Calculated properties

Within DFT-PBEsol, the molybdenum gallium oxide MoGaO4 (space group I41md) is found to have an aggregate shear-wave velocity VS of 3.804 km s⁻¹ and a ΘD (elastic) of 578.4 K.
BaGa2Se2Te2 (space group Cccm) was studied in hybrid DFT (HSE06), where its aggregate shear-wave velocity VS equals 1.696 km s⁻¹ and its ΘD (elastic) equals 174.8 K.
In5Al3P8 (space group R3m) was studied in DFT-PBEsol, where its aggregate shear-wave velocity VS equals 3.010 km s⁻¹ and its ΘD (elastic) equals 349.2 K.
Within DFT-PBEsol, intermetallic MoFe8 (space group I4/mmm) (remark: doubtful) is found to have an aggregate shear-wave velocity VS of 3.378 km s⁻¹ and a ΘD (elastic) of 499.9 K.
Within PET-OMat-S (machine-learned potential), TaNbCo4B4 (space group Cmmm) is found to have an aggregate shear-wave velocity VS of 4.070 km s⁻¹ and a ΘD (elastic) of 631.9 K.
Within GAM, the iridium gallium sulfide IrGaS (space group Pmn21) is found to have an aggregate shear-wave velocity VS of 2.566 km s⁻¹ and a ΘD (elastic) of 326.0 K.
MgAgGaSe2S (space group P1) was studied in PET-OMat-S (machine-learned potential), where its aggregate shear-wave velocity VS equals 1.985 km s⁻¹ and its ΘD (elastic) equals 227.2 K.
Ba4Ra2As3I3 (space group P-1) was studied in DFT-PBEsol, where its aggregate shear-wave velocity VS equals 1.609 km s⁻¹ and its ΘD (elastic) equals 154.2 K.
LiLu2O3H (space group Immm) was studied in DFT-PBEsol, where its aggregate shear-wave velocity VS equals 3.356 km s⁻¹ and its ΘD (elastic) equals 520.1 K.
Within DFT-PBEsol, BaCdH2O2At2 (space group Cm) is found to have an aggregate shear-wave velocity VS of 1.057 km s⁻¹ and a ΘD (elastic) of 122.0 K.
the ruthenium arsenide RuAs4 (space group P-1) was studied in DFT-PBEsol, where its aggregate shear-wave velocity VS equals 3.223 km s⁻¹ and its ΘD (elastic) equals 401.1 K.
intermetallic CaCu2In (space group Fm-3m) was studied in DFT-PBEsol (remark: doubtful: two programs disagree under PBEsol), where its aggregate shear-wave velocity VS equals 1.874 km s⁻¹ and its ΘD (elastic) equals 240.1 K.
Within MACE-MPA-0 (machine-learned potential), GdGa3O6 (space group R3) is found to have an aggregate shear-wave velocity VS of 2.943 km s⁻¹ and a ΘD (elastic) of 440.1 K.
B4P2AsSb (space group P-4m2) was studied in DFT-PBEsol, where its aggregate shear-wave velocity VS equals 5.209 km s⁻¹ and its ΘD (elastic) equals 716.8 K.
Sr5MgSe4S2 (space group C2/m) was studied in DFT-PBEsol, where its aggregate shear-wave velocity VS equals 2.662 km s⁻¹ and its ΘD (elastic) equals 292.3 K.
Within MACE-MPA-0+D3(BJ) (machine-learned potential), K3AlGa2Sb3H3 (space group Cm) is found to have an aggregate shear-wave velocity VS of 2.000 km s⁻¹ and a ΘD (elastic) of 227.6 K.
BaSrMgP2 (space group Cm) was studied in PET-MAD-S 1.6+D3(BJ) (machine-learned potential), where its aggregate shear-wave velocity VS equals 2.812 km s⁻¹ and its ΘD (elastic) equals 304.2 K.
Within DFT-PBEsol, In5Al2P4As3 (space group R3m) is found to have an aggregate shear-wave velocity VS of 2.656 km s⁻¹ and a ΘD (elastic) of 301.6 K.
the copper indium rhodium oxide Cu3InRh2O6 (space group C2/m) was studied in PET-OMAD-S (machine-learned potential), where its aggregate shear-wave velocity VS equals 2.351 km s⁻¹ and its ΘD (elastic) equals 343.8 K.
Within DFT-PBEsol, ordered NaLi2P0.5Sb0.5 (space group Pmm2) is found to have an aggregate shear-wave velocity VS of 2.477 km s⁻¹ and a ΘD (elastic) of 300.6 K.
RbMgAsBr3Cl3 (space group P1) was studied in DFT-PBEsol, where its aggregate shear-wave velocity VS equals 1.410 km s⁻¹ and its ΘD (elastic) equals 148.8 K.
Within DFT-PBEsol, SrS3 (space group Pc) is found to have an aggregate shear-wave velocity VS of 2.044 km s⁻¹ and a ΘD (elastic) of 236.9 K.
ordered Be2Zn0.5Cd0.5Se3 (space group P1) was studied in MACE-MPA-0 (machine-learned potential), where its aggregate shear-wave velocity VS equals 2.665 km s⁻¹ and its ΘD (elastic) equals 324.6 K.
AgAuAlAsS4 (space group P1) was studied in DFT-PBEsol, where its aggregate shear-wave velocity VS equals 1.779 km s⁻¹ and its ΘD (elastic) equals 215.2 K.